{"compound": "Ba3GeO", "space_group": "Pm-3m, no. 221", "method": "DFT-HSE06", "remark": "without LO-TO splitting", "highest zone-center phonon frequency [cm-1]": 185}
{"compound": "BaAg2SnSe2Te2", "space_group": "Fmm2, no. 42", "method": "PET-OMAD-S (machine-learned potential)", "remark": "without LO-TO splitting", "highest zone-center phonon frequency [cm-1]": 222}